{"compound": "Si", "system": "nearest-neighbor Ga_Si–S_Si pair, S = 1/2 center, net charge 0, symmetry ~C3v", "method": "r2SCAN on HSE06 geometries", "remark": "probably depends on the cell's size", "total spin population on the Ga atoms [electrons]": 0.02, "total spin population on the S atoms [electrons]": 0.04, "total spin population on the Si atoms [electrons]": 0.94}
{"compound": "an O vacancy near the interface of Al2O3 on In-terminated InP(001)", "system": "0.7 Å into the amorphous Al2O3 from interface 2, the lower cation-terminated (001) face of InP against Al2O3, at a site bonded to 2 Al + 1 In", "method": "HISS", "remark": "one site in one model; a metastable level in HSE06; the same calculation in HSE06 missed its lab check", "trap energy ET − EV for the +1/0 transition, with respect to the InP valence band [eV]": 0.18}
{"compound": "SiO2(101) (α-cristobalite, 4.9 single silanols/nm²)", "system": "band of the O-H stretch of hydrogen-bonded OH bonded to Si (one mode per cell) at the reacting site before the step O-Hf(OMe)3* + H2S → O-Hf(OMe)2(SH)* + MeOH (earlier: Hf(OMe)4 monomer binds at O-H and loses OMe as MeOH), 1.6 nm² surface cell", "method": "DFT (PBEsol)", "mean bond length ⟨r⟩ of the stretching bonds [angstrom]": 0.996}
{"compound": "surface reaction CH3OH(ads) → CH2OH(ads) + H(ads) on Cp-covered Rh(211) (1.7 Cp nm⁻²)", "system": "supercell area of 1.78 nm²", "method": "rev-vdW-DF2", "remark": "this method missed its lab check on clean surfaces' barriers; the search may have missed a lower arrangement of the layer; any barrier to entering the layer is left out", "transition-state energy referenced to the vapour-phase reactant [eV]": -0.20}
{"compound": "diffusion of the pair of substitutional Mn and a vacancy on Ru sites along the Σ3 (111)[1-10] symmetric tilt grain boundary in CsCl-type RuAl", "method": "r2SCAN meta-GGA", "remark": "not checked against measurements", "energy barrier to migration along [1-10] [eV]": 2.53, "energy barrier to migration along [11-2] [eV]": 2.53, "migration barrier along the easiest direction, referenced to bulk [eV]": 0.21, "migration barrier in the easiest direction minus the bulk's, plus the segregation energy [eV]": -0.54}
{"compound": "GaAs(110) slab with a single H adsorbed on every top-layer As and a single OH on every top-layer Ga", "system": "gain peak (mostly the antisymmetric C-H stretch of CH3 bonded to Si) in the infrared difference spectrum (after less before, reacting groups only, field normal to the surface, 20 cm-1 line width) of the step O-H* + SiMe3(NMe2) → O-SiMe3* + HNMe2, 1.4 nm² surface cell", "method": "r2SCAN+rVV10", "remark": "the product may have lower forms", "harmonic frequency ω [cm-1]": 3091}
{"compound": "zircon-type HfSiO4", "system": "Fe_Hf, charge -2, spin 2, about D2d symmetry, nucleus: O with 1 Si at 1.63 Å and 2 Hf at 2.08 to 2.32 Å, 4.56 Å from the atom with the most spin, mean of 4 alike", "method": "HSE06 hybrid DFT", "Fermi contact hyperfine coupling a_iso of ¹⁷O [MHz]": -0.45, "anisotropic part b of the ¹⁷O hyperfine interaction (A∥ = a_iso + 2b) [MHz]": -0.16, "¹⁷O CQ [MHz]": -2.85, "quadrupolar asymmetry parameter ηQ": 0.71, "atomic spin population (Voronoi partitioning) [electrons]": 0.001, "spin-up minus spin-down p occupation in the atom's PAW sphere [electrons]": 0.001}
{"compound": "O vacancy near the interface of SiO2 on a Si0.5Ge0.5(001) layer strained to the Si lattice", "system": "2.0 Å into the amorphous SiO2 from interface 1, total charge 0, reaction: Si-Si + HF → Si-F + H-Si", "method": "r2SCAN+rVV10", "remark": "one path at one site in one model; an end point may not be fully relaxed; not checked against measurements", "initial-state energy on the reaction path, measured from the bare neutral site and isolated HF [eV]": -0.38}